Simulation summary

Crystal & Method & Result \\
\hline
Ga(010)/TiO2(101) (anatase structure) & r²SCAN+rVV10 & interfacial separation 1.96 Å \\
rhombohedral CrBr3(0001) on hexagonal MoS2(0001) & r²SCAN+rVV10 with HSE06 band edges & valence-band edge of CrBr3 above that of MoS2 -1.77 eV; conduction-band edge of CrBr3 above that of MoS2 -0.219 eV \\